1. VRu3Te6 (No. 148): GGA-PBEsol density 8.561 g/cc, average distance from each atom to its closest neighbor 2.583 Å, unit-cell edge length a 6.964 Å, unit-cell edge length c 15.51 Å, avg. distance from Ru to its 6 NNs 2.638 Å, avg. distance from V to its 6 NNs 2.658 Å
2. Hf2PSe2 (R-3m): OFR2 (remark: doubtful: it includes the strain energy of another functional's geometry) formation energy per atom -1.41 eV atom⁻¹
3. Rh7Ni2(0001) surface (No. 162), 12.8 Å film: HSE net spin moment 0.46 μ_B/atom
4. HfZr2S3Se3 (No. 146), ultrathin sheet, 1 layer: r2SCAN+D3(BJ) (remark: doubtful) IP 6.22 eV
5. BaTaRhO6 (No. 149), point defect Cl_{O}, 16.7% Cl: r2SCAN+rVV10 total spin magnetic moment of the cell 1 μB, maximum site-projected spin moment 0.544 μB
6. Mg5Zn4 (No. 139), point defect In_{Zn}, 1 in 12: r²SCAN electronic density of states near the Fermi level (within about 0.4 eV) 0.322 states/eV per atom
7. Sr2Pt4CuAl3 (No. 115), point defect Li_{Cu}, 1 in 4: r2SCAN+rVV10 (remark: doubtful: it includes the strain energy of another functional's geometry) substitutional energy -0.57 eV
8. TiCoGe2 (No. 129), neutral point defect V_{Ti}, 32-atom cell, from the pure elements: vdW-DF2 (remark: doubtful: it includes the strain energy of another functional's geometry) formation energy E_f 1.44 eV
9. BaCa6Mg2 (No. 123), neutral point defect V_{Ca} (site 3 of 3), 36-atom cell, from the pure elements: optPBE-vdW (remark: doubtful: it includes the strain energy of another functional's geometry) formation energy E_f 1.06 eV
10. ordered Sc0.5Al0.5N, film, in (001) orientation,, about 8 Å thick ({100} on the underlying cubic axes), with Y for the outermost Sc: GGA-PBEsol average distance from each atom to its closest neighbor 2.018 Å, z_max − z_min of the atomic positions 6.515 Å, substituent–host NN distance in the slab 2.183 Å
11. V7W2Mo2(001) surface (No. 12), 17.1 Å film: GGA-PBEsol surface energy σ 3.17 J m⁻²
12. TiNiP(001) surface (No. 62), 3.4 Å film: r²SCAN electronic density of states near the Fermi level (within about 0.2 eV) 1.134 states/eV per atom
13. AuAg2SiSe4 (No. 121): GGA-PBEsol lowest Γ-point phonon frequency excluding acoustic modes (imaginary reported as negative) 23.69 cm^-1
14. ordered Ga0.875Al0.125Te0.125Se0.875 (No. 156), neutral point defect V_{Ga} (site 4 of 7), 48-atom cell: r2SCAN+D3(BJ) (remark: doubtful) total spin magnetic moment of the cell 0.306 μB, maximum site-projected spin moment 0.020 μB
15. HfFeP (No. 62): HSE electronic density of states near the Fermi level (within about 0.4 eV) 0.451 states/eV per atom
16. BaYIn2(110) surface (No. 123), 8.3 Å film: r²SCAN average distance from each atom to its closest neighbor 3.270 Å, slab thickness between the outermost nuclei 6.611 Å, shortest interatomic distance 3.100 Å
17. Au3GaSn (No. 11): r²SCAN shortest interatomic distance 2.639 Å
18. TiMoSi(001) surface (No. 62), 8.0 Å film: HISS (remark: doubtful: it includes the strain energy of another functional's geometry) surface energy σ 2.82 J m⁻²
19. Pb2Cd2SnSe5(11-20) surface (No. 166), 4.2 Å film: GGA-PBEsol IP 5.00 eV
20. Hf5Pt3 (No. 193), neutral point defect Hf_{Pt}, 32-atom cell, Pt-rich: GGA-PBEsol formation energy E_f 4.52 eV
21. Ni2PtAgCu4 (Pmm2): r²SCAN electronic density of states near the Fermi level (within about 0.4 eV) 0.774 states/eV per atom, G_H 60.47 GPa, Young's modulus (Voigt–Reuss–Hill average) 162.9 GPa, E_mix (ref. Ni3AgCu4 and Pt3AgCu4, both Pmm2) -16.54 meV/atom, Voigt-Reuss-Hill Poisson ratio ν_VRH 0.347, isotropic aggregate V_P 4.790 km/s
22. NiCu (C2/m), (001) surface, 12.7 Å film: vdW-DF-cx (remark: doubtful) work function φ 4.59 eV
23. In2Ga2N3As(11-20) surface (No. 156), 7.1 Å film: GGA-PBEsol calculated smallest direct gap 0.400 eV
24. HfTi5N5 (No. 2), point defect O_{N} (site 1 of 3), 1 in 15: SevenNet-0 (machine-learned potential) substitutional energy -1.56 eV